Q: What does r2SCAN on r2SCAN+rVV10 geometries give for a surface Mg atom (bonded to H and 5 O; 0.1 Å above the adsorbate-free surface's top heavy atom; one of 3 alike) beside reacted trisilylamine (rearranged) on clean MgO(100) surface (at a coverage of 0.71/nm²) (remark: other products may be lower)?
A: The Bader charge of Mg (ground state) is 1.67 e, the Bader charge of Mg (with the core hole, counting its charge) is 2.24 e and the range of the initial-state Mg 2p3/2 shifts over the like atoms (highest less lowest) is 0.27 eV.